Calculated properties

Formula  Functional  μ_n (photodiode) [cm2/V·s]  μ_h (photodiode) [cm2/V·s]
cubic perovskite barium metastannate  AMSET (on r2SCAN's bands)  195.0  6.1